First-principles data

[hybrid DFT (HSE06)] BaO (space group F4̄3m, No. 216): calculated band gap Eg = 3.58 eV; vs lab value: BaO (Fm-3m): band gap 3.9 eV
[B1WC] AlN (space group Fm3̄m, No. 225): calculated band gap Eg = 6.11 eV; vs lab value: AlN (wurtzite, P63mc): band gap 6.23 eV
[hybrid DFT (HSE06)] PdNi₂ZnCd₂ (space group I4mm, No. 107): calculated band gap Eg = 0.00 eV
[OFR2] FePd (space group I4₁/amd, No. 141), biaxially strained by +1% in the (001) plane: calculated band gap Eg = 0.00 eV